Simulation summary

Li2PbMnCl6 [P-1], FM configuration by CAM-B3LYP → calculated band gap 7.38 eV